Al6Pt3Pd5La2 (space group Pm)
functional: rSCAN
remark: doubtful: it includes the strain energy of another functional's geometry
E_form: -1.0 eV per atom